Simulation summary

tungsten-iridium-platinum glass (53 at.% W, 40 at.% Ir and 7 at.% Pt) by r²SCAN (remark: a learned potential made the glass) -> density 19.85 g/cm³, average coordination number 12.1, average bond distance 2.797 Å, formation energy relative to the pure elements 0.0537 eV/atom